With r2SCAN meta-GGA, we obtain for Sn₂Si₃GeSe₁₂ in P1 a formation energy referenced to the C2/c phases of SnGe₂Se₆ and SnSi₂Se₆ of -0.328 meV atom⁻¹.